r2SCAN gives the N$_\text{O}$ defect (4-fold site) in monoclinic hafnium oxide (6.25% N substitution) (remark: doubtful) a largest local magnetic moment (spin contribution) of 0.502 Bohr magnetons.

r2SCAN predicts that Ni$_{4}$SiGeO$_{8}$ [F-43m] (remark: doubtful) has a largest local magnetic moment (spin contribution) of 1.656 Bohr magnetons.